DFT-r2SCAN gives interstitial Mo in HfSiO4 [I41/amd] a nearest-neighbor Mo-O distance (charge state -2) of 2.15 Å and a nearest-neighbor Mo-O distance (charge state -4) of 2.16 Å.